Calculated properties

WMoO6 in P2_1, #4, -3% biaxial strain in the (001) plane; DFT-PBEsol (remark: doubtful); mean electron effective mass: 0.33 electron masses
GaAlPSb in R3m, #160; DFT-PBEsol; mean electron effective mass: 0.29 electron masses
MgGeP2 in Pna2_1, #33; DFT-PBEsol (remark: doubtful); mean electron effective mass: 0.42 electron masses
Au2ZnO4 in I4_1/amd, #141; DFT-PBEsol; mean electron effective mass: 0.70 electron masses
alpha-Rh2O3, +3% biaxial strain in the (0001) plane, other dimensions held; DFT-PBEsol; mean electron effective mass: 2.08 electron masses
AuCuO4Cl2, free-standing 2D crystal; DFT-PBE; mean electron effective mass: 1.35 electron masses
LuF3 in P-3c1, #165; PBE+D3; mean electron effective mass: 0.49 electron masses
InAlSb2 in P-4m2, #115, +1% biaxial strain in the (110) plane; DFT-PBE; mean electron effective mass: 0.03 electron masses
Ge2Ga2O5 in P-3m1, #164; DFT-r2SCAN (remark: doubtful); mean electron effective mass: 0.93 electron masses
MgHfO3 in P4mm, #99; LDA+U; mean electron effective mass: 0.40 electron masses
14H-SiC in P3m1, -0.8% uniaxial strain along [1-100]; DFT-PBEsol; mean electron effective mass: 0.45 electron masses [experiment: unstrained SiC (phase not stated): electron mass = 0.6 m_e]
TiSiC2 in P3m1, #156, on the lattice of ZrSiC2; GLLB-SC; mean electron effective mass: 0.88 electron masses
GaAl3B2P6 in Cm, #8, -4.5% biaxial strain in the (100) plane; DFT-PBE (remark: doubtful); mean electron effective mass: 0.34 electron masses
YInGa2O6 in R3; DFT-r2SCAN; mean electron effective mass: 0.29 electron masses
In6AlP5As2 in R3m, +3% biaxial strain in the (0001) plane, other dimensions held; LAK; mean electron effective mass: 0.09 electron masses
GeSi3O8 in Pmmm, #47, at 15 GPa; DFT (LDA); mean electron effective mass: 0.57 electron masses
Al4B4N7As in Pmm2, #25; DFT (LDA) (remark: doubtful); mean electron effective mass: 1.35 electron masses
HfS2 in P63mc; r2SCAN+D3(BJ); mean electron effective mass: 0.63 electron masses
BaSr2MgGe2O8 in P-3m1, #164, -4.5% biaxial strain in the (0001) plane; GLLB-SC; mean electron effective mass: 0.47 electron masses
Mg2SSe in R-3m, -1.2% biaxial strain in the (11-20) plane; PBEsol+D3(BJ); mean electron effective mass: 0.30 electron masses
O3-NiO2, -1.2% biaxial strain in the (0001) plane; DFT (LDA); mean electron effective mass: 0.92 electron masses
CdPbO2 in P4mm, at 1.5 GPa; GLLB-SC; mean electron effective mass: 0.50 electron masses
rock salt CaTe, at 0.5 GPa; DFT-PBE; mean electron effective mass: 0.36 electron masses
sulvanite Cu3NbS4 in P-43m, -1% uniaxial strain along [001]; DFT-PBEsol; mean electron effective mass: 1.16 electron masses
jadeite (NaAlSi2O6) in C2/c, #15, -1.5% biaxial strain in the (001) plane; DFT-PBE; mean electron effective mass: 0.43 electron masses
WMoTe4 in P-6m2; DFT-r2SCAN; mean electron effective mass: 0.47 electron masses
InGa3Te4 in P3m1, #156; r2SCAN+D3(BJ); mean electron effective mass: 0.30 electron masses
Ca2SnTeO6 in C2/m, #12, +1.5% biaxial strain in the (001) plane, other dimensions held; DFT-PBE; mean electron effective mass: 0.45 electron masses
K2NiF4-type Sr2MnO4, +2% uniaxial strain along [110], other dimensions held; DFT-r2SCAN (remark: doubtful); mean electron effective mass: 0.38 electron masses
MgPbSSe in R3m; DFT-PBEsol; mean electron effective mass: 0.27 electron masses
In2Al3P2As3 in R3m, #160, -1% biaxial strain in the (11-20) plane; DFT-PBEsol; mean electron effective mass: 0.36 electron masses
MgGeSn2N4 in C2, #5, +1.5% shear strain between [001] and [010]; PBE+D3 (remark: doubtful: the cell isn't fully relaxed); mean electron effective mass: 0.49 electron masses